First-principles data

Compound  Case  Functional  Remark  Result
amorphous Si$_3$N$_4$ with 4.3 NH$_2$ and 4.3 NH per 100 Å² of surface  reaction C5HF6O2* + H2O → Hhfac + OH* at a full inhibitor layer of hexafluoroacetylacetone (enol) (bound by Hhfac + NH2* → C5HO2F6* + NH3; 1.7 per nm²), 1.16 nm² periodic slab model  HSE06-D3(BJ)//r²SCAN+rVV10  r2SCAN+rVV10 missed its lab check on layers' densities and losses; its edge-sharing tetrahedra may be unusually reactive; one patch of a glass that a learned potential made; the slab has a lower form  activation barrier (from the adsorbed state) 1.18 eV; transition-state energy (relative to the separated reactants) 0.89 eV; reaction energy (from the separated reactants to the adsorbed products) -0.61 eV; reaction energy (from the separated reactants to the separated products) 0.17 eV; desorption energy of the gaseous product 0.78 eV
amorphous SiO$_2$ film surface with an areal OH density of 4.1/nm²  reaction O-H* + SiMe3(NHSiMe3) → O-SiMe3* + SiMe3(NH2) (SiMe3(NHSiMe3) = hexamethyldisilazane), 1.45 nm² periodic slab model  rev-vdW-DF2//r²SCAN+rVV10  r2SCAN+rVV10 missed its lab check on barriers; one patch of a glass that a learned potential made; the reference surface relaxed to a lower form; the slab has a lower form  activation barrier (from the adsorbed state) 0.52 eV; transition-state energy (relative to the separated reactants) -0.56 eV; largest barrier from a minimum on the path itself 0.64 eV
pristine GaAs(110) surface  etch step Cl2(g) → Cl (on 1 As) + Cl (on 1 Ga) (Cl2 breaking its Cl-Cl bond), in-plane supercell area: 1.35 nm2  r²SCAN+rVV10  not checked against measurements; a barrierless path may exist  activation barrier (from the start of the path) 0.03 eV; transition-state energy (relative to the separated reactants) -0.66 eV; reverse barrier 2.23 eV
amorphous HfO2 with 6.7 OH per nm²  reaction C3H9Si* + H2O → C3H10OSi + H* at a full inhibitor layer of (dimethylamino)trimethylsilane (bound by SiMe3(NMe2) + H* → SiC3H9* + C2H7N; 2.5 per nm²), 1.19 nm² cell  r²SCAN+rVV10  this method missed its lab check on layers' densities and losses; a higher saddle may lie on the way; one patch of a glass that a learned potential made  activation barrier (from the adsorbed state) 1.83 eV; transition-state energy (relative to the separated reactants) 0.81 eV
hydroxylated wurtzite ZnO(0001), with 5.6 bridging OH per nm²  reaction O-ZnEt* + OH → O-Zn(OH)* + Et (ligand's substitution by a radical; following O-H* + ZnEt2 → O-ZnEt* + C2H6; the grafted Zn is bonded to one O and one OH of the surface), 1.08 nm² cell  r²SCAN+rVV10  not checked against measurements; no saddle was found; the polar slab has an unscreened field; the surface has already gained unpaired spins  activation barrier (from the adsorbed state) 0.69 eV
Si(100)-(2×1), with one OH and one H on each dimer, and every OH on the same side of the row  reaction O-H* + SiH(NMe2)3 → O-SiH(NMe2)2* + HNMe2 (first ligand exchange), 1.18 nm² cell  RPBE//r²SCAN+rVV10  r2SCAN+rVV10 missed its lab check on barriers  activation barrier (from the adsorbed state) 0.23 eV; transition-state energy (relative to the separated reactants) 0.84 eV; reverse barrier (from the adsorbed products) 1.35 eV; overall barrier (largest rise from any state to a later one, desorption included) 0.84 eV
hydroxylated monoclinic ZrO2(-111), with 4.5 bridging OH per nm²  reaction Ru(tmm)(CO)3 → RuC7H6O3* (in which its C bonds to the surface's O; Ru(tmm)(CO)3 = tricarbonyl(trimethylenemethane)ruthenium), 1.33 nm² cell  HSE06-D3(BJ)//r²SCAN+rVV10  r2SCAN+rVV10 missed its lab check on barriers  activation barrier (from the adsorbed state) 0.82 eV; transition-state energy (relative to the separated reactants) -0.06 eV
clean 2×1-reconstructed Si(001) surface with one C atom at the nearest like surface site to which the reaction site is not bonded  reaction BH3(g) → BH2* + H* (dissociative adsorption) at the two atoms of one dimer (bare Si and bare Si), 2.36 nm² simulation cell  HSE06-D3(BJ)//r²SCAN+rVV10  r2SCAN+rVV10 missed its lab check on barriers  activation barrier (from the adsorbed state) 0.07 eV; transition-state energy (relative to the separated reactants) -2.08 eV; reverse barrier 0.02 eV
bare Mo(110)  reaction EtSH → SEt* + H* (by S-H scission; EtSH = ethanethiol), 1.12 nm² cell  optB88-vdW//r²SCAN+rVV10  r2SCAN+rVV10 missed its lab check on barriers  activation barrier (from the adsorbed state) 0.18 eV; transition-state energy (relative to the separated reactants) -1.51 eV
(0001) face of ruthenium with atomic oxygen adsorbed in one of every four hcp hollows (2×2 periodicity)  reaction MoF6 → MoF5* + F*, 1.01 nm² periodic slab model  optB88-vdW//r²SCAN+rVV10  r2SCAN+rVV10 missed its lab check on barriers  activation barrier (from the adsorbed state) 0.04 eV; transition-state energy (relative to the separated reactants) -0.75 eV
clean (111) facet of Cu  reaction C4H10O3P* + H2O → BuPO3H2 + OH* at a full inhibitor layer of butylphosphonic acid (bound by BuPO3H2 → PC4H10O3* + ½ H2; 5.4 per nm²), 1.48 nm² periodic slab model  r²SCAN+rVV10  this method missed its lab check on layers' densities and losses; includes a rearrangement of the surface; other bonds change too  activation barrier (from the adsorbed state) 0.74 eV
H/Ge(111)  reaction H* + H* → H2(g) (recombinative desorption) at two neighbouring top atoms (Ge-H and Ge-H), 1.25 nm² simulation cell  RPBE//r²SCAN+rVV10  r2SCAN+rVV10 missed its lab check on barriers  activation barrier 1.52 eV; reverse barrier (from the adsorbed products) 0.18 eV